First-principles data

We ran hybrid DFT (HSE06) on an As atom occupying a N lattice site (As_{N}) in sinoite (disilicon dinitride oxide) (remark: the host's gap may be too narrow) and found that its (+2/+1) charge transition level above the VBM is 0.49 eV, its (+2/+1) charge transition level below the CBM is 6.11 eV, its (+1/0) charge transition level above the VBM is 0.92 eV, its (+1/0) charge transition level below the CBM is 5.68 eV, its (0/-2) charge transition level above the VBM is 5.53 eV and its (0/-2) charge transition level below the CBM is 1.07 eV.
When the gas-phase dissociative electron attachment e⁻ + InMe2(SMe) → InMe(SMe)⁻ + CH3 is calculated with PBE0-D3(BJ)//ωB97X-D3(BJ) (remark: not checked against measurements), the thermodynamic threshold energy at 0 K is 0.80 eV.
We ran transition-state theory on ωB97M-V//r²SCAN+rVV10 on the ligand transfer O* + SOCl2 → O-SOCl* + Cl*, which hands Cl to a top Zr atom (originally bonded to 6 O) on bare monoclinic ZrO2(-111) (1.33 nm² cell) (remark: not checked against measurements; the ligand ends on another atom) and found that its log10 of the rate constant (s⁻¹) from the adsorbed state at 150 °C is 11.4, its log10 of the rate constant (s⁻¹) from the adsorbed state at 250 °C is 11.6 and its log10 of the rate constant (s⁻¹) from the adsorbed state at 350 °C is 11.7.
We ran B2GP-PLYP-D3(BJ)//ωB97X-D3(BJ) on the removal of NH2 from gaseous RuF2(NH2) to leave RuF2 (remark: not checked against measurements; a ground state's spin is unsure) and found that its 0 K bond dissociation energy is 2.10 eV.
We ran PBEsol at r²SCAN's lattice on Si on C's site next to interstitial C in C [Fd-3m] (charge -2, Cs symmetry, local vibrational mode: the 2nd highest of 2) and found that its harmonic frequency is 1629 cm-1.
We ran PBEsol ΔSCF on r²SCAN+rVV10 geometries on an O atom (in CO; bonded to C) of reacted Mo(CO)6 (split into C5MoO5 (on Ir and O) and CO (on Ir)) on Ir(111)-(2×2)-O (θ = 1/4, fcc sites) (areal coverage of 0.98 per square nanometer) (remark: its lab check passed, but had no case like this; other products may be lower) and found that its O 1s core-level binding energy relative to E_F (calibrated against one experimental peak) is 530.37 eV.
When a Cl atom (bonded to Ti of the surface) of the adsorbed product of the step HfCl4 → HfCl3* + Cl* on bare (100) face of TiN (areal coverage of 0.86 per square nanometer) is calculated with r²SCAN on r²SCAN+rVV10 geometries (remark: the program warned about the relaxation's electronic state; the product may have lower forms), the ground-state q_Bader(Cl) is -0.70 e, the Q_Bader of Cl (final state, incl. core-hole charge) is -0.01 e and the change in adsorbate Bader electron population from the ground state to the core-hole state (overestimates electron transfer) is 0.49.
When an O atom (in CO2; bonded to C, and to Si of the surface) of reacted CO2 (inserted into a surface Ge-Si bond) on Si0.5Ge0.5(100) with all dimers as OH–Si–Ge–H, alternating in orientation along the row (areal coverage of 0.82 per square nanometer) is calculated with r²SCAN ΔSCF on r²SCAN+rVV10 geometries (remark: not checked against measurements; one random arrangement of the alloy; other products may be lower), the O 1s CLS vs. C-bonded O in gas-phase CO2 is -4.81 eV, the O 1s CLS in the initial-state approximation, relative to O bonded to C in isolated CO2 molecules is -1.37 eV and the final-state contribution to the O 1s core-level shift relative to O bonded to C in gas-phase CO2 is -3.44 eV.